According to HSE06, the (Al(Sn) + Al(Sn)) complex in rutile SnO2 [P4_2/mnm, no. 136] (charge -1, spin 1/2, about Cs symmetry, nucleus: Sn with 6 O at 2.05 to 2.11 Å, 3.55 Å from the atom with the most spin) has an atomic spin population (Voronoi partitioning) of 0.000 electrons. At the ωB97M-V/SMD//B3LYP-D4 level, the first transition state in the aqueous cleavage of the Ge-O bond of GeH2(GeH3)-OH (a cluster model of germanium) by water (3 further explicit waters, in pure water, associative path; at this point: Ge-O forms and 2 H transfers) shows a Wiberg bond order (WBO) of the germanium–oxygen bond to the leaving group of 0.39, a central Ge atomic charge (IAO) of 0.65 e, an IAO partial charge of the leaving oxygen atom of -0.72 e and a Ge-O Wiberg bond order (forming bond) of 0.29. At the r²SCAN level, an O atom (bonded to 2 In and 2 Zn; 2.26 Å from the defect) at interstitial H (charge -1; as a hydroxyl; nearest metals Zn at 2.5 Å, Zn at 2.7 Å, In at 2.8 Å, In at 2.8 Å and In at 2.9 Å) in amorphous indium-zinc oxide (5:1 In:Zn) (remark: such values missed their lab check; a learned potential made the glass; it may ionize in a larger cell; metals trap two of the electrons, and in HSE06 such forms are almost never as stable as charge +1) shows an electric quadrupole coupling constant C_Q of the O-17 nucleus of 4.13 MHz and a η_Q of 0.04. According to HSE06, Se(F) in rhombohedral AlF3 (Δμ_i = 0 for all elements, relative to the elemental phases) (remark: not checked against measurements) has a formation energy in the -1 charge state with the Fermi level at the valence band maximum of 14.58 eV. According to r²SCAN, Ru substituting for Cu at the coincidence interface of Al-terminated θ-CuAl2(001) with TiN(001) (one solute atom per 0.72 nm², matched at 1:4 surface cells, rotated by 0°, TiN strained by 0.3% and 0.3%) (remark: this method missed its lab check; an idealized interface, with no sites tried inside the TiN) has a change in ideal work of separation per segregant atom, Rice-Wang thermodynamic model, segregant on the CuAl2 fracture surface (negative if embrittling) of 0.62 eV and a ΔW_sep/A, solute on the CuAl2 fracture surface of 0.14 J/m^2. At the B3LYP-D4/C-PCM level, the second transition state in the aqueous cleavage of the Sc-N bond of ScCl2(H2O)-NHSc(OH)2(H2O) (a cluster model of ScN) by HF2⁻ (3 further explicit waters, etchant at 1 mol/L, a path on which the metal first binds the new group; at this point: Sc-F forms) shows a Sc–N distance to the leaving group of 2.151 Å, a modulus of the imaginary frequency ω_i of 113 cm⁻¹, a length of the forming Sc–F bond of 2.896 Å and an angle θ between the incipient bond and the bond to the leaving group (LG) of 93 °. At the PBEsol level, the band of the antisymmetric deformation of CH3 bonded to C (the higher in wavenumber of 2 such; 3 modes per cell) at the reacting site after the step AlMe2(OiPr) → AlMe(OiPr)* + Me* on bare Ru(0001) (1.0 nm² cell) (remark: such values missed their lab check in r2SCAN+rVV10; the product may have lower forms) shows an intensity-weighted mean harmonic frequency of 1397 cm⁻¹. At the HSE06 on r2SCAN geometries level, an O atom (bonded to 4 In; 3.77 Å from the defect) (the higher in coupling of 2 such) at an O vacancy with one H 4.3 Å away (charge -1; as H on metal; the missing O was bonded to 2 In and 1 Ga; the metals nearest to the vacant site are In at 1.8 Å, In at 2.0 Å, In at 2.2 Å, In at 2.3 Å and In at 3.8 Å) in amorphous indium-gallium oxide (2:1 In:Ga) (remark: such values missed their lab check; a learned potential made the glass; it may ionize in a larger cell; metals trap two of the electrons, and in HSE06 such forms are almost never as stable as charge +1) shows an electric quadrupole coupling constant C_Q of the O-17 nucleus of 1.50 MHz. At the HSE06 on r2SCAN geometries level, a Zn atom (bonded to 4 O; to 5 O without the defect; 2.15 Å from the defect) at an O vacancy with one H 2.3 Å away (charge -1; as H on metal; the missing O was bonded to 1 In and 3 Zn; the metals nearest to the vacant site are In at 1.9 Å, Zn at 2.0 Å, Zn at 2.2 Å, Zn at 2.2 Å and In at 3.0 Å) in amorphous In-Zn oxide (In:Zn = 1:1) (remark: such values missed their lab check; a learned potential made the glass; it may ionize in a larger cell; metals trap two of the electrons, and in HSE06 such forms are almost never as stable as charge +1; the sign means little, as η is near 1) shows a QCC C_Q for Zn-67 of -27.2 MHz. According to harmonic transition-state theory on RPBE//rev-vdW-DF2, the reaction Ir(acac)(CO)2* → Ir(acac)(CO)* + CO* on Ir(211) precovered with 7.7 NH per nm² (1.82 nm² cell, acac: acetylacetonate) (remark: it may split as it lands; the barrier may be far too high, as the path may not begin at the reactant's lowest pose; the surface itself rearranges; the layer rearranges into a higher form than its reference, and a lower one may exist; may be too fast, as any rise to the separated fragments isn't counted; the reactant is unbound in this method, so this means little) has a log10 k_fwd (s⁻¹) at 200 °C of 5.7, a log10 k_fwd (s⁻¹) at 300 °C of 6.9 and a log10 k_fwd (s⁻¹) at 400 °C of 7.8. At the HISS level, Pt(Ti) in rutile (TiO2) (spin magnetic moments of 1 and 0 μB in charge states -1 and -2, respectively) (remark: the spin is unsure; a lower electronic state was found; depends on the cell's size; the host also self-traps holes; such values missed their lab check) shows a vertical emission energy for recombination of a valence band hole with the defect in charge state -2 of 3.39 eV. At the r2SCAN+rVV10 level, the etch step XeF2(g) → 2 F (each on 1 Ga) + Xe (near the surface, with no covalent bond to it) (XeF2 breaking its Xe-F bond) on bare GaSb(110) (1.58 nm² cell) (remark: its k-points omit Γ, so the gap may be too wide) shows a vacuum-aligned HOMO level of the starting slab of -5.12 eV and a slab conduction band minimum (CBM) including surface states, relative to vacuum, before reaction of -3.79 eV.